Calculated properties

formula & space group & case & method & result \\
\hline
hexagonal tantalum copper sulfide TaCuS$_2$ & P6$_3$mc & vanadium on the Ta site, substituted fraction x = 1/8 & MACE-MPA-0 (machine-learned potential) & substitution energy 0.73 eV \\
tetragonal hafnium zirconium titanium nitride Hf$_2$ZrTi$_4$N$_7$ & I4mm & Cl on the N site (site 5 of 7), x_Cl = 7.14% & DFT-PBE & near-Fermi-level density of states (DOS, window half-width ≈ 0.4 eV) 0.386 states/eV per atom \\